Simulation summary

When the molecular O<sub>2</sub> interstitial defect in amorphous InGaO (In/Ga = 2/1) is calculated with DD-PBE0 (remark: a learned potential made the glass; not checked against measurements, and a related check on crystals missed), the standard deviation over sites beside voids of the effective correlation energy U is 0.53 eV.

We ran HISS on an O<sub>2</sub> molecule at an interstitial site in amorphous InGaZnO with an In:Ga:Zn ratio of 2:1:2 (remark: a learned potential made the glass; not checked against measurements, and a related check on crystals missed) and found that its standard deviation over sites beside voids of the effective correlation energy U is 0.24 eV.

When an O<sub>2</sub> molecule at an interstitial site in amorphous InGaZnO with an In:Ga:Zn ratio of 4:1:1 is calculated with HSE06 (remark: a learned potential made the glass; not checked against measurements, and a related check on crystals missed), the standard deviation over sites beside voids of the effective correlation energy U is 0.42 eV.

We ran HISS on an O<sub>2</sub> molecule at an interstitial site in amorphous InGaZnO with an In:Ga:Zn ratio of 3:1:1 (remark: a learned potential made the glass; not checked against measurements, and a related check on crystals missed) and found that its standard deviation over sites beside voids of the effective correlation energy U is 0.39 eV.

We ran r²SCAN on an interstitial O2 molecule in amorphous InGaZnO4 (cooled at 3 K/ps) (remark: a learned potential made the glass; not checked against measurements, and a related check on crystals missed) and found that its standard deviation over sites beside voids of the effective correlation energy U is 0.23 eV.

We ran DD-PBE0 on a single O<sub>2</sub> molecule in an interstitial position in amorphous Ga<sub>2</sub>O<sub>3</sub> (remark: a learned potential made the glass; not checked against measurements, and a related check on crystals missed) and found that its standard deviation over sites beside voids of the effective correlation energy U is 0.63 eV.

We ran r²SCAN on an O<sub>2</sub> molecule at an interstitial site in amorphous InGaZnO with an In:Ga:Zn ratio of 5:1:6 (remark: a learned potential made the glass; not checked against measurements, and a related check on crystals missed) and found that its standard deviation over sites beside voids of the effective correlation energy U is 0.27 eV.

When the molecular O<sub>2</sub> interstitial defect in amorphous InZnO (In/Zn = 5/1) is calculated with r²SCAN (remark: a learned potential made the glass; not checked against measurements, and a related check on crystals missed), the standard deviation over sites beside voids of the effective correlation energy U is 0.34 eV.